Computed values

| Formula | Space group | Functional | Remark | Result |
|---|---|---|---|---|
| MoZr2N | Immm | rMS-RPBEl | doubtful: it includes the strain energy of another functional's geometry | formation energy per atom -0.59 eV atom⁻¹ |
| ordered PbS0.25Se0.75 | No. 65 | M06-SX | doubtful | electron effective mass 0.16 m_e |